rev-vdW-DF2 gives the band of the O-H stretch of OH bonded to Hf (the higher in wavenumber of 2 such; one mode per cell) at the reacting site after the step O-H* + O-Hf(OH)3* → (O)2Hf(OH)2* + H2O (earlier: HfCl4 binds at O-H and loses Cl as HCl, then H2O replaces the grafted group's Cl with OH, releasing HCl (three times)) on amorphous SiO2 with 4.1 OH per nm² (1.5 nm² cell) (remark: one small patch, and a learned potential made the glass; the product may have lower forms) an average length of the bonds undergoing the stretching vibration of 0.964 Å.